[DFT-r2SCAN] tetragonal TiNi6Ga intermetallic (space group P4/mmm, #123): mean Bader basin volume (Ti) = 8.8 Å³, mean Bader basin volume (Ni) = 11.6 Å³, mean Bader basin volume (Ga) = 11.0 Å³
[DFT-r2SCAN] orthorhombic Ca3Au3Zn8 intermetallic (space group Immm, #71): absorption of a small sphere in water (400 to 700 nm) = 18 μm²/μm³, absorption of a small sphere in water (700 to 1350 nm) = 3.6 μm²/μm³
[DFT-r2SCAN] orthorhombic tantalum niobium boride (TaNb4B6) (space group Cmmm, #65): formation energy = -0.83 eV/atom
[DFT-r2SCAN] BaMgSn (space group P4/nmm): nearest neighbours (Mg–Sn) = 3.01 Å, nearest neighbours (Ba–Sn) = 3.63 Å